{"formula": "orthorhombic GdGe₂LaSn₂", "sg": "No. 25", "case": "2:2 superlattice", "xc": "PBE", "magnetic moment per atom [μ_B/atom]": 1.16}
{"formula": "CsRbSe", "sg": "P4/nmm", "case": "1 + 1 superlattice", "xc": "revPBE+D3(BJ)", "electron effective mass m* [m₀]": 0.47}
{"formula": "rhombohedral As₂FeGaO₆", "sg": "No. 160", "xc": "PBE", "remark": "not the ground state", "formation energy from the elements [eV/atom]": -1.27}
{"formula": "PtS₂", "case": "sheet, 180°-twisted bilayer with S directly above non-interfacial S", "xc": "PBE+D3(BJ)", "remark": "doubtful", "electron affinity (EA) [eV]": 4.62}
{"formula": "monoclinic C₂GeSi₄Sn", "sg": "No. 6", "case": "2:2 superlattice", "xc": "PBE", "ρ_calc [g/cm^3]": 3.992, "mean nearest-neighbour (NN) spacing [Å]": 2.058, "unit-cell parameter a [Å]": 7.285, "lattice constant b [Å]": 3.640, "cell length c [Å]": 10.28, "β (conventional cell) [deg]": 90.03}
{"formula": "triclinic Mg₂S₂SeTeZn₂", "sg": "No. 1", "case": "2:2 superlattice", "xc": "PET-MAD-S 1.6 (machine-learned potential)", "bulk modulus B [GPa]": 55}
{"formula": "Au3CuSn2Sb2", "sg": "P2/m", "case": "1 + 1 superlattice", "xc": "r²SCAN", "mean interatomic distance between tin and its 6 nearest neighbouring atoms [Å]": 2.858, "mean interatomic distance between antimony and its 6 nearest neighbouring atoms [Å]": 2.861}
{"formula": "Pd2Ni2SeSTe2", "sg": "P3m1", "case": "1 + 1 superlattice", "xc": "PBE", "electronic density of states near the Fermi level (within about 0.4 eV) [states/eV per atom]": 0.611}
{"formula": "trigonal Ga₂InO₆Sc", "sg": "No. 164", "case": "1:1 superlattice", "xc": "r²SCAN", "electron effective mass m* [m₀]": 0.33}
{"formula": "cubic MoO₆W", "sg": "No. 225", "case": "1:1 superlattice", "xc": "PBE", "ρ_calc [g/cm^3]": 5.568, "mean nearest-neighbour (NN) spacing [Å]": 1.910, "unit-cell parameter a [Å]": 7.653, "mean interatomic distance between tungsten and its 6 nearest neighbouring atoms [Å]": 1.918, "mean interatomic distance between molybdenum and its 6 nearest neighbouring atoms [Å]": 1.909}
{"formula": "tetragonal CdMgP₄Si₂", "sg": "No. 82", "xc": "MACE-MPA-0 (machine-learned potential)", "bulk modulus B [GPa]": 81}
{"formula": "orthorhombic AlTiW₄", "sg": "No. 65", "case": "1:1 superlattice", "xc": "PET-OMat-S (machine-learned potential)", "formation energy from the elements [eV/atom]": -0.02}
{"formula": "trigonal Al₂AsP", "sg": "No. 156", "case": "4:4 superlattice", "xc": "PBEsol", "atomic volume [Å³/atom]": 21.7}
{"formula": "2H delafossite CuInO₂", "xc": "RPBE+D3", "remark": "doubtful: it includes the strain energy of another functional's geometry", "formation energy from the elements [eV/atom]": -1.08}
{"formula": "TaSSe", "case": "sheet", "xc": "r²SCAN", "theoretical electronic band gap [eV]": 0.00}
{"formula": "orthorhombic Li₂S₂V", "sg": "No. 42", "xc": "SCAN", "electronic density of states near the Fermi level (within about 0.4 eV) [states/eV per atom]": 0.323, "degree of spin polarisation around E_F [%]": 40.43, "highest spin magnetic moment among all atomic sites [Bohr magnetons]": 1.784}
{"formula": "trigonal CCrFeN", "sg": "No. 156", "case": "4:4 superlattice", "xc": "PBE", "formation energy from the elements [eV/atom]": 0.07}
{"formula": "trigonal GeS₂Se₂Sn", "sg": "No. 156", "case": "1:1 superlattice", "xc": "r2SCAN+D3(BJ)", "single-crystal elastic constant C44 [GPa]": 9.29, "VRH Poisson's ratio": 0.251}
{"formula": "In2TeSe", "case": "sheet, two layers, parallel, Se over Te", "xc": "r²SCAN", "remark": "doubtful", "electron affinity (EA) [eV]": 4.03}
{"formula": "trigonal Cd₃HgS₂Te₂", "sg": "No. 156", "xc": "PET-MAD-S 1.6 (machine-learned potential)", "formation energy from the elements [eV/atom]": -0.54}
{"formula": "tetragonal CuKMnS₂", "sg": "No. 119", "xc": "PBEsol", "unit-cell parameter a [Å]": 3.886, "cell length c [Å]": 13.12, "ρ_calc [g/cm^3]": 3.716, "mean nearest-neighbour (NN) spacing [Å]": 2.579, "mean interatomic distance between manganese and its 4 nearest neighbouring atoms [Å]": 2.391}
{"formula": "SeTeW", "case": "sheet, parallel-stacked bilayer, Te on top of Se", "xc": "HSE06", "remark": "doubtful", "electron affinity (EA) [eV]": 4.39}
{"formula": "InS", "case": "sheet, 180°-twisted bilayer with S in the hollow position", "xc": "PBE+D3(BJ)", "electron affinity (EA) [eV]": 4.70}
{"formula": "ScCdInC2", "sg": "P-4m2", "xc": "PBE", "electron effective mass m* [m₀]": 0.21}